DFT results

Crystal	Symmetry	System	Functional	Remark	Result
half-Heusler HfIrSb	F-43m	holes	HSE06 + SOC	-	maximum PF/τ at 600 K with a Seebeck coefficient of at least 100 μV/K in magnitude 22 ×10¹⁰ W/(m K² s)
B4 H20 K2 Mg1 N4	I4_1/a	n-type carriers	r2SCAN + SOC	-	maximum power factor divided by relaxation time at 300 K 4.2 ×10¹⁰ W/(m K² s); maximum power factor divided by relaxation time at 600 K 10 ×10¹⁰ W/(m K² s); maximum power factor divided by relaxation time at 900 K 14 ×10¹⁰ W/(m K² s)
C4H14O6P2Sn	P21/c	holes	r2SCAN + SOC	The holes are so heavy that they may hop rather than move in bands, which the calculation assumes	maximum power factor divided by relaxation time at 300 K 6.4 ×10¹⁰ W/(m K² s); maximum power factor divided by relaxation time at 600 K 7.1 ×10¹⁰ W/(m K² s); maximum power factor divided by relaxation time at 900 K 6.7 ×10¹⁰ W/(m K² s)
Ba1 H4 O4 P2	Ccce	hole transport	HSE06 + SOC	-	maximum power factor divided by relaxation time at 300 K 8.2 ×10¹⁰ W/(m K² s); maximum power factor divided by relaxation time at 600 K 16 ×10¹⁰ W/(m K² s); maximum power factor divided by relaxation time at 900 K 21 ×10¹⁰ W/(m K² s)